Crystal	System	Functional	Remark	Rh 3d5/2 BE (vs. EF, one-point calibration to experiment) [eV]	Rh 3d5/2 binding energy shift relative to the substrate peak [eV]	Rh 3d5/2 CLS in the initial-state approximation, relative to the substrate peak [eV]	Final-state contribution to the Rh 3d5/2 core-level shift relative to the substrate peak [eV]
pristine rhodium (111) substrate	surface Rh atom (bonded to 9 Rh, and to Cl of the adsorbate; level with the adsorbate-free surface's top heavy atom; one of 3 alike) beside reacted ClF3 (split into Cl (on Rh) and 3 × F (on Rh)), surface coverage 1.01 nm⁻²	r2SCAN ΔSCF on r2SCAN+rVV10 geometries	its lab check passed, but had no case like this; other products may be lower	306.85	-0.37	-0.42	0.05